Q: What does vdW-DF-C09 give for a (001) film of LuSn2 (about 8 Å thick)?
A: The density of states within about 0.2 eV of the Fermi level is 0.504 states/eV per atom.

Task: estimate the GGA-PBEsol result for CaLaPd4Ge2 (P-6m2).
Answer: density of states within about 0.2 eV of the Fermi level 0.577 states/eV per atom, shear modulus (Hill average) 32.87 GPa, Young's modulus (Hill average) 86.58 GPa, elastic constant C11 168.3 GPa, elastic constant C12 86.70 GPa and elastic constant C13 48.44 GPa

Q: What does LDA give for the (110) surface of Pd2AgGa (P4/mmm) (4.1 Å film) (remark: doubtful)?
A: The density of states within about 0.2 eV of the Fermi level is 0.484 states/eV per atom.

Q: What does HSE06 give for the ScHf3C2S2 (11-20) surface (P3m1) (8.4 Å thick film)?
A: The density of states within about 0.2 eV of the Fermi level is 0.308 states/eV per atom.

Task: estimate the TM result for the (11-20) surface of SrPdP (P63/mmc) (10.2 Å film).
Answer: density of states within about 0.2 eV of the Fermi level 0.714 states/eV per atom

Q: What does r2SCAN+D3(BJ)-ATM give for the Ag8In (100) surface (I4/mmm) (17.3 Å thick film) (remark: doubtful)?
A: The density of states within about 0.2 eV of the Fermi level is 0.248 states/eV per atom.

Q: What does HSE06 give for the (010) surface of CaZr5N6 (C2/m) (4.9 Å film) (remark: doubtful)?
A: The density of states within about 0.2 eV of the Fermi level is 0.216 states/eV per atom.

Q: What does SG4 give for the SrLaCu2Sb2 (11-20) surface (P-3m1) (6.6 Å thick film)?
A: The density of states within about 0.2 eV of the Fermi level is 0.505 states/eV per atom.

Task: estimate the HSE06 result for the WCr (110) surface (Pm-3m) (4.2 Å thick film).
Answer: density of states within about 0.2 eV of the Fermi level 0.943 states/eV per atom

Q: What does GGA-PBEsol give for the (010) surface of Ca2AuGa (Amm2) (4.1 Å film) (remark: doubtful)?
A: The density of states within about 0.2 eV of the Fermi level is 0.676 states/eV per atom.

Task: estimate the vdW-DF2 result for the MgSc2Se (11-20) surface (R-3m) (7.2 Å thick film).
Answer: density of states within about 0.2 eV of the Fermi level 0.949 states/eV per atom

Task: estimate the GGA-PBEsol result for the Ta3C2 (11-20) surface (R-3m) (6.2 Å thick film).
Answer: density of states within about 0.2 eV of the Fermi level 0.717 states/eV per atom